DFT results

1. InGaAlN₃ (indium gallium aluminum nitride) (P3m1, #156): GGA-PBEsol computed widest gap near the Fermi level 0.735 eV, computed gap between filled and empty levels 0.735 eV
2. TaNbP2 (Pmm2): GGA-PBE lattice constant a 3.325 Å, lattice constant b 3.337 Å, lattice constant c 5.764 Å, density 8.719 g/cm³, mean distance to the nearest neighbour 2.543 Å, mean distance from P to its 6 nearest neighbours 2.544 Å
3. cubic ZrN, (001) facet, 20.5 Å slab: r²SCAN mean distance to the nearest neighbour 2.255 Å, distance between the film's outermost nuclei 18.43 Å, shortest distance between two atoms 2.145 Å
4. MgZn₃O₄ (magnesium zinc oxide) (P3m1, #156), (112̄0) facet, 8.1 Å slab: GGA-PBEsol electron affinity 4.22 eV
5. Fe-Co-Ni compound Fe₃Co₂Ni (Cmmm, #65), neutral cobalt vacancy, simulation box of 24 atoms: r²SCAN density of states within about 0.4 eV of the Fermi level 0.657 states/eV per atom, spin polarisation near the Fermi level -58.31 %, net spin moment of the cell 51.56 μB, largest spin moment on one atom 3.095 μB
6. Ge₃Si₃N₈ (P6̄, #174), antimony substitutional on silicon, 1 of 6 replaced: r²SCAN lattice constant a 7.932 Å, lattice constant c 3.065 Å, mean distance from the doped site to its 4 nearest neighbours 2.034 Å, change in volume per atom 4.249 %
7. HfSnS₄ (hafnium tin sulfide) (P3m1, #156), arsenic substitutional on sulfur (site 1 of 4), 1 of 16 replaced: GGA-PBE (remark: doubtful) net spin moment of the cell 0.222 μB, largest spin moment on one atom 0.091 μB
8. Ir-Pt compound Ir₄Pt (I4/m, #87), (110) facet, 8.6 Å slab: PET-MAD-S 1.6 (machine-learned potential) surface energy 3.08 J/m²
9. Ba₂LaNbO₆ (barium lanthanum niobium oxide) (C2/m, #12), scandium substitutional on lanthanum, 1 of 4 replaced: vdW-DF (remark: doubtful: it includes the strain energy of another functional's geometry) substitution energy -0.55 eV
10. AlN (aluminum nitride), (101̄0)-oriented slab, thickness ≈ 8 Å, Sc substituted for the outermost Al: r²SCAN electron affinity 1.74 eV
11. In₂GaSb₂As (Imm2, #44), (100) facet, 8.8 Å slab: r2SCAN+D4 ionization potential 4.81 eV
12. TiMoN2 (P-6m2): MACE-MPA-0 (machine-learned potential) bulk modulus 347 GPa
13. pyrite-type ZnSe₂ (Pa3̄, #205), (110) facet, 8.8 Å slab: PBE+D3(BJ) electron affinity 4.23 eV
14. SnSi₇C₆Ge₂ (Pm, #6): r²SCAN lattice constant a 5.852 Å, lattice constant b 3.270 Å, lattice constant c 11.21 Å
15. CaF2-type CoSi₂, (111) facet, 18.4 Å slab: DFT-LDA (remark: doubtful: it includes the strain energy of another functional's geometry) surface energy 1.82 J/m²
16. PbSi₅Ge₆ (P3m1, #156): GGA-PBEsol density of states within about 0.4 eV of the Fermi level 0.119 states/eV per atom
17. chalcopyrite CdSiAs₂ (I4̄2d, #122), (110) facet, 8.5 Å slab: HSE06@PBE computed band gap 1.45 eV [experimental value: bulk CdSiAs2 (I-42d): band gap 1.6 eV]
18. Zr2Ta5C7 (C2/m), neutral Zr vacancy, 28-atom cell: GGA-PBEsol density of states within about 0.4 eV of the Fermi level 0.248 states/eV per atom
19. RbTiPBr₂ (P6̄m2, #187), neutral antisite titanium on the phosphorus sublattice, 35-atom host supercell, chemical potentials taken from the elemental phases: GGA-PBEsol formation energy 2.71 eV
20. MoSeTe (P3̄m1, #164): DFT-LDA (remark: doubtful: it includes the strain energy of another functional's geometry) formation energy -0.49 eV per atom
21. Bi2Al4O9 (Pbam), neutral Bi vacancy, 30-atom cell: GGA-PBEsol computed widest gap near the Fermi level 3.010 eV, computed gap between filled and empty levels 0.000 eV
22. Si₄GeSn₃ (Cm, #8), bismuth substitutional on germanium, 1 of 4 replaced: DFT-LDA density of states within about 0.4 eV of the Fermi level 0.136 states/eV per atom
23. TaNbO₅ (tantalum niobium oxide) (P2₁/m, #11): GGA-PBE (remark: doubtful: it includes the strain energy of another functional's geometry) formation energy -2.76 eV per atom
24. R-Nb2O5 (C2/m), (100) surface, 19.4 Å film: GGA-PBE mean distance to the nearest neighbour 1.849 Å, distance between the film's outermost nuclei 17.49 Å, shortest distance between two atoms 1.758 Å
25. MgO (magnesium oxide), (110) facet, 10.4 Å slab: LAK ionization potential 4.92 eV [experimental value: MgO (Fm-3m): ionisation energy 6.7 eV (MIES)]
26. HfCoNiSi₂ (hafnium cobalt nickel silicide) (C2/m, #12), neutral silicon vacancy (next to 1 Co, 3 Ni and 1 Si), simulation box of 30 atoms: GGA-PBEsol density of states within about 0.4 eV of the Fermi level 0.643 states/eV per atom
27. Co-Cu compound Co₄Cu₃ (P3m1, #156): DFT-LDA (remark: doubtful: it includes the strain energy of another functional's geometry) formation energy 0.09 eV per atom
28. CaFCl (P6₃/mmc, #194), (112̄0) facet, 5.9 Å slab: PBE+D3(BJ) computed band gap 4.76 eV
29. beta-GaN, (110) facet, 6.3 Å slab: SevenNet-0 (machine-learned potential) surface energy 1.57 J/m²
30. Ta3NbSi4C8 (P3m1): r²SCAN density of states within about 0.4 eV of the Fermi level 0.219 states/eV per atom
31. WGeSi (I4mm, #107), neutral tungsten vacancy, 27-atom host supercell, chemical potentials taken from the elemental phases: revPBE (remark: doubtful: it includes the strain energy of another functional's geometry) formation energy 1.90 eV
32. Ga₂AsI (Cm, #8): PBEsol+D3(BJ) density of states within about 0.4 eV of the Fermi level 0.180 states/eV per atom